DFT-LDA run on Ti4CN3 (R-3m) finished: spin-fluctuation repulsion parameter μₛ = 0.09